First-principles data

Calculations on a neutral vacancy on the S sublattice (site 3 of 3) in NbWS$_{3}$Se (P3m1) (supercell size: 24 atoms) with PBE+D3(BJ) (remark: doubtful) yield a N(E) within ~0.4 eV of E$_{F}$ of 0.428 states/eV per atom.
Calculations on a N dopant on a C site (site 2 of 3) in Ti$_{8}$C$_{5}$ (R-3m) (1 out of 20) with DFT (PBEsol) yield a N(E) within ~0.4 eV of E$_{F}$ of 0.482 states/eV per atom.
Calculations on a neutral vacancy on the Ga sublattice (site 3 of 3) in Y$_{2}$CoGa$_{8}$ (P4/mmm) (supercell size: 33 atoms) with r2SCAN meta-GGA yield a N(E) within ~0.4 eV of E$_{F}$ of 0.343 states/eV per atom.
Calculations on a neutral In-on-Sb antisite in In2SbBi (P4mm) (32-atom cell) with PBE+D3(BJ) yield a N(E) within ~0.4 eV of E$_{F}$ of 0.366 states/eV per atom.
Calculations on Nb$_{2}$W$_{2}$Se$_{5}$Te$_{3}$ (P3m1) with DFT-LDA yield a N(E) within ~0.4 eV of E$_{F}$ of 0.428 states/eV per atom.
With DFT (PBEsol), we obtain for a Zn dopant on a Co site in Fe$_{5}$Co$_{2}$ (Fmmm) (25% Zn doping) a N(E) within ~0.4 eV of E$_{F}$ of 0.933 states/eV per atom, an electron spin polarization in an energy window around E$_{F}$ of -21.62 %, a net spin magnetization integrated over the cell of 29.08 μB and a maximum spin magnetic moment on a single atom of 2.579 μB.
With DFT-LDA, we obtain for a neutral vacancy on the O sublattice (next to 1 Mo and 1 Re) in Re$_{3}$MoO$_{12}$ (Im-3m) (supercell size: 32 atoms) (remark: doubtful) a N(E) within ~0.4 eV of E$_{F}$ of 0.251 states/eV per atom.
With DFT (PBE), we obtain for Ti$_{3}$AlC$_{2}$ (P6$_{3}$/mmc) a N(E) within ~0.4 eV of E$_{F}$ of 0.330 states/eV per atom.
With DFT (PBE), we obtain for a neutral As vacancy in BaAg2As2 (I4/mmm) (25-atom cell) a N(E) within ~0.4 eV of E$_{F}$ of 0.342 states/eV per atom.
With DFT (PBE), we obtain for a neutral vacancy on the In sublattice in InGa$_{2}$Bi$_{3}$ (P3m1) (supercell size: 24 atoms) (remark: doubtful) a N(E) within ~0.4 eV of E$_{F}$ of 0.387 states/eV per atom.
With r2SCAN meta-GGA, we obtain for a Mo dopant on a Nb site in HfTaNbC$_{3}$ (I4mm) (1 out of 5) a N(E) within ~0.4 eV of E$_{F}$ of 0.291 states/eV per atom.
With DFT-LDA, we obtain for AgAl5 (C2/m) a N(E) within ~0.4 eV of E$_{F}$ of 0.355 states/eV per atom.